At the HSE06 ΔSCF on r²SCAN+rVV10 geometries level, an O atom (in C6H15O3Ti; bonded to C and Ti) of the adsorbed product of the step O-Ti(OiPr)3* + H2O → O-Ti(OH)(OiPr)2* + iPrOH (earlier: Ti(OiPr)4 binds at O-H and loses OiPr as iPrOH) on OH-terminated m-HfO2(-111) (terminal OH: 2.3 nm⁻², bridging OH: 2.3 nm⁻²) (surface coverage 0.76 nm⁻²) (remark: its lab check passed, but had no case like this; the product may have lower forms) shows a core-level O 1s binding energy (from the vacuum level of the adsorbate-free surface, calibrated to one measured line) of 536.28 eV and a core-level O 1s binding-energy shift (relative to the substrate's own line) of 1.09 eV.
According to PBEsol ΔSCF on r²SCAN+rVV10 geometries, a surface O atom (bonded to 2 La, and to Si of the adsorbate; 0.1 Å above the adsorbate-free surface's top heavy atom) beside reacted SiHCl3 (split into Cl2HSi (on O) and Cl (on La)) on hydroxylated hexagonal La2O3(0001) (10.0 OH/nm²) (surface coverage 0.83 nm⁻²) (remark: its lab check passed, but had no case like this; one of several forms of this termination; the surface is metastable, as it has a lower form; other products may be lower; a little less sure, as it converged slowly) has a core-level O 1s binding energy (from the vacuum level of the adsorbate-free surface, calibrated to one measured line) of 534.57 eV.
At the PBEsol ΔSCF on r²SCAN+rVV10 geometries level, a surface O atom (bonded to Si, and to V of the adsorbate; 0.3 Å below the adsorbate-free surface's top heavy atom) beside the adsorbed product of the step O-VCl3* + NH3 → O-VCl2(NH2)* + HCl (earlier: VCl4 binds at O-H and loses Cl as HCl) on α-cristobalite SiO2(101) surface with 4.9 single silanol groups per nm² (surface coverage 0.61 nm⁻²) (remark: its lab check passed, but had no case like this; the product may have lower forms) shows a core-level O 1s binding energy (from the vacuum level of the adsorbate-free surface, calibrated to one measured line) of 537.38 eV and a core-level O 1s binding-energy shift (relative to the substrate's own line) of -0.56 eV.
According to PBEsol ΔSCF on r²SCAN+rVV10 geometries, a surface O atom (bonded to 3 Al; 3.2 Å below the adsorbate-free surface's top heavy atom) beside reacted EtOH (split into C2H5O (on Al) and H (on O)) on bare amorphous Al2O3 (coverage 0.90 per nm²) (remark: one small patch, and a learned potential made the glass; other products may be lower) has a core-level O 1s binding energy (from the vacuum level of the adsorbate-free surface, calibrated to one measured line) of 537.07 eV and a core-level O 1s binding-energy shift (relative to the substrate's own line) of 0.18 eV.